DFT results

compound & symmetry & functional & V/N [Å³ per atom] \\
\hline
RbAlSiO$_4$ & P6$_3$ & PBE & 16 \\